DFT results

| formula | symmetry | case | theory | remark | maximum local spin moment [Bohr magnetons] |
|---|---|---|---|---|---|
| MgVO3 | Cmcm | - | vdW-DF | - | 0.976 |
| Ba4PtO6 | R-3c | In substituting for Pt, 1 in 4 | TASK | - | 0.130 |
| CsFeF4 | P4/nmm | - | DFT (PBEsol) | not the ground state | 4.175 |
| Pt2NiCu3 | C2/m | Fe substituting for Pt, 1 in 12 | DFT (PBEsol) | - | 2.903 |